Compound, Case, Theory, Remark, Result
"clean Si(001)-2×1, strained by +1.5% in its plane", "reaction SiHCl3(g) → SiHCl2* + Cl* (dissociative adsorption; the two halves go to the two atoms of one dimer) at whichever two nearby dimer atoms give the lowest path (bare Si and bare Si), 2.44 nm² cell", transition-state theory on r2SCAN+rVV10, this method missed its lab check on barriers; a barrierless path may exist, "log10 r (r in s⁻¹ per free site), from the gas phase at 1 Torr and 400 °C 2.4; log10 r (r in s⁻¹ per free site), from the gas phase at 1 Torr and 600 °C 2.2; log10 r (r in s⁻¹ per free site), from the gas phase at 1 Torr and 800 °C 2.1; log10 r (r in s⁻¹ per free site), from the gas phase at 1 Torr and 1000 °C 2.0; log10 of the rate coefficient in s⁻¹ for crossing the barrier out of the adsorbed state at 400 °C 10.9; log10 of the rate coefficient in s⁻¹ for crossing the barrier out of the adsorbed state at 600 °C 11.1"
a-SiO2 with 4.1 OH/nm², "reaction O-H* + SiMe3Cl → O-SiMe2Cl* + CH4 (first ligand exchange), lateral cell area of 1.45 nm²", transition-state theory on rev-vdW-DF2//r2SCAN+rVV10, r2SCAN+rVV10 missed its lab check on barriers; one patch of a glass that a learned potential made, "log10 r (r in s⁻¹ per free site), from the gas phase at 1 Torr and 100 °C -15.5; log10 r (r in s⁻¹ per free site), from the gas phase at 1 Torr and 200 °C -12.1; log10 r (r in s⁻¹ per free site), from the gas phase at 1 Torr and 300 °C -10.0; log10 r (r in s⁻¹ per free site), from the gas phase at 1 Torr and 400 °C -8.4; log10 of the rate coefficient in s⁻¹ for crossing the barrier out of the adsorbed state at 100 °C -14.4; log10 of the rate coefficient in s⁻¹ for crossing the barrier out of the adsorbed state at 200 °C -8.9"